Simulation summary

Crystal  Space group  Functional  Total magnetic moment per atom [Bohr magnetons per atom]
Al3ReY2  R-3m  r2SCAN  0.00
Hf2Na6O7  C2/c  r2SCAN  0.00
InBi3Te6  R3m  HSE06+D3  0.00
MnMgSiO4  Pnma  r²SCAN+rVV10  0.00